Calculated properties

According to hybrid DFT (HSE06), Ga2Ge2Se in I41/amd has a calculated band gap of 0.00 eV.

At the hybrid DFT (HSE06) level, GaMgSe2Br in P-3m1 shows a calculated band gap of 1.66 eV.